First-principles data

OH-terminated SiO2(101) (α-cristobalite, single silanols, 4.9 OH nm⁻²), etch step (*O)3Si(CF3) + H2O(g) → (*O)2Si(CF3)(OH) + *OH (H2O breaking the Si-O back bond), 1.63 nm² supercell by r2SCAN+rVV10 → E_HOMO (slab, before reaction, vs. vacuum) -8.40 eV, E_LUMO − E_vac of the slab before reaction -1.65 eV, outward dipole moment of the cell at the TS relative to the unreacted surface 0.09 e Å
Si(100)-(2×1), with one F on each dimer atom, etch step (*Si)SnF3 + F2(g) → *SiF + SnF4(g) (F2 breaking the last Sn-Si back bond; once the site has reacted with 2 F2; Sn in place of the reacting Si atom), 1.18 nm² cell by r2SCAN+rVV10 (remark: its k-points omit Γ, so the gap may be too wide) → E_HOMO (slab, before reaction, vs. vacuum) -7.17 eV, E_LUMO − E_vac of the slab before reaction -5.54 eV